{"formula": "magnesium-doped HfO2 in the polar Pca2_1 phase, Mg on 3.12% of cation sites with compensating V_O on 1.56% of O sites", "case": "(111) film at 0% biaxial strain, one quasi-random Hf31MgO63 cell, uniform polarization reversal through the tetragonal structure", "xc": "r2SCAN+rVV10", "remark": "this method missed its lab check; the tetragonal structure is distorted; real films switch at far lower fields", "intrinsic coercive field from max. dE/dP along the path, forward switching [MV/cm]": 17.3, "theoretical intrinsic coercivity from the steepest slope of the polarization-reversal path, backward [MV/cm]": 15.5}
{"formula": "polar o-ZrO2 with 6.25% of the cations replaced by Sn", "case": "stress-free, one quasi-random Zr30Sn2O64 cell, uniform polarization reversal through the tetragonal structure", "xc": "PBEsol", "remark": "the same calculation in r2SCAN+rVV10 missed its lab check; real films switch at far lower fields", "intrinsic coercive field from max. dE/dP along the path, forward switching [MV/cm]": 9.6, "theoretical intrinsic coercivity from the steepest slope of the polarization-reversal path, backward [MV/cm]": 10.5}